Calculated properties

Calculations on Cu7Ba5K7O12 [Cm, No. 8] with r2SCAN+U yield a shear modulus of 21 GPa and a Young modulus of 56 GPa.
With r2SCAN, we obtain for ferroelectric NbLiO3 a shear modulus of 67 GPa and a Young modulus of 169 GPa. Experimentally, NbLiO3 (R3c) has a shear modulus of 68 GPa and a Young's modulus of 170 GPa.